Compound & Space group & System & Theory & Remark & Average electron effective mass [m0] \\
\hline
strontium gallium oxide SrGa2O4 & Pnma & at the lattice parameters of CaGa2O4 & PBEsol & - & 0.30 \\
C10H8Cl2CuI2N2 & P-1 & uniaxial strain ε = +1.5% along [100] & r2SCAN & doubtful & 3.39 \\
C6H8F4Hg2N2 & P-1 & - & optB88-vdW & - & 1.43 \\
C24H28N2O4 & C2/c & at 1 GPa & r2SCAN+rVV10 & - & 1.52 \\
NO2SrTa & Pmc21 & +2% strain along [010], no Poisson relaxation & r2SCAN & - & 0.73 \\
C6H4ClNO2 & P-1 & - & r2SCAN+rVV10 & - & 1.61 \\
calcium hafnium sulfide Ca6HfS8 & Fm-3m & uniaxial strain ε = -1.5% along [111] & WC & - & 0.52 \\
C4H12Cl2CoN20 & P4nc & at 4 GPa & r2SCAN+rVV10 & doubtful & 9.20 \\
C20H10N4O2 & P-1 & - & r2SCAN+rVV10 & - & 1.90 \\
orthorhombic GeN2Zn & Pna21 & uniaxial strain ε = +2% along [001] & mBJ & - & 0.24 \\
scandium indium aluminum nitride Sc3InAlN5 & R3m & at 4 GPa & r2SCAN & - & 0.49 \\
beryllium phosphide BeP2 & P21/c & at 5 GPa & GAM & doubtful & 0.45 \\